HSE06 hybrid DFT gives an O vacancy near the interface of amorphous HfO2 on amorphous InGaZn4O7 (5.5 Å into the amorphous InGaZn4O7 from interface 1, at a site bonded to 1 In + 3 Zn) (remark: one site in one model; shallow levels aren't counted; a nearby site is lower; a lower state of another sort isn't counted; a lower structure may be missing) a thermodynamically stable charge state with EF at the valence band maximum of amorphous InGaZn4O7 of 2 e and a stable charge state with the Fermi level at the conduction band minimum of a-InGaZn4O7 of 0.00 e.

HSE06 hybrid DFT predicts that O-deficient site (V_O) with added H close to the a-Al2O3/a-InGaZn4O7 interface (a-Al2O3 side of interface 1, d = 0.1 Å) (remark: one site in one model; shallow levels aren't counted; the passivant doesn't stay bonded at the defect; a nearby site is lower; a lower state of another sort isn't counted; includes a wider rearrangement of the stack) has a thermodynamically stable charge state with EF at the valence band maximum of amorphous InGaZn4O7 of 3 e and a stable charge state with the Fermi level at the conduction band minimum of a-InGaZn4O7 of 1 e.